Task: estimate the SevenNet-0 (machine-learned potential) result for Sb4N6Se (Pnnm).
Answer: formation energy from the elements 0.82 eV per atom

Task: estimate the PET-OMat-S (machine-learned potential) result for CuNb3 (P4/nmm).
Answer: K_0 161 GPa